Within PET-OMat-S (machine-learned potential), Pd₄W₃V₅ [I4mm, no. 107] (I4mm chemical order, 33% hetero-pairs) is found to have a volume of 14.8 Å³/atom.

SrCa2MoN4 [Pmn21] was studied in DFT (PBEsol), where its volume equals 17.0 Å³/atom.

Within DFT (r2SCAN), RuPt2AgCu4 [R-3m] is found to have a volume of 13.5 Å³/atom.

Within HSEsol, PbTiSr₃O₇ [I4mm, no. 107] is found to have a volume of 13.9 Å³/atom.